{"compound": "monoclinic TiMn3RuP4", "space_group": "P2_1/m", "method": "r2SCAN+rVV10", "density [g/cm³]": 5.93, "energy above competing phases [meV/atom]": 129, "cohesive energy [eV/atom]": 4.68, "states at Fermi level [per eV per atom]": 0.52}
{"compound": "monoclinic BaMn2N2", "space_group": "P2_1/m", "method": "r²SCAN", "energy of formation [eV per atom]": -0.7}